Calculated properties

Crystal; Space group; Functional; Result; measured
alpha-ditantalum carbide; -; r2SCAN; "density 14.97 g/cm³; energy above competing phases -108 meV/atom; states at Fermi level 0.21 per eV per atom"; density = 15.05 g/cm³ (Mo2C type, x-ray)
Gd2CuO4; I4/mmm; r²SCAN+U; "density 8.20 g/cm³; energy above competing phases 8 meV/atom"; -
ZnHg₂Te₃; Imm2, No. 44; r²SCAN+rVV10; "density 7.27 g/cm³; energy above competing phases 6 meV/atom; cohesive energy 2.06 eV/atom"; -
In₄YLi₃; R3̄m, No. 166; r2SCAN; "density 5.51 g/cm³; energy above competing phases 51 meV/atom; cohesive energy 2.71 eV/atom; states at Fermi level 0.38 per eV per atom"; -